{"compound": "NiGe", "space_group": "I4/mmm, tetragonal", "method": "r2SCAN meta-GGA", "formation enthalpy [eV atom⁻¹]": -0.1}
{"compound": "Sr5N2Se2", "space_group": "C2/m, monoclinic", "method": "GLLB-SC", "hole eff. mass (directional harmonic avg.) [m0]": 2.149}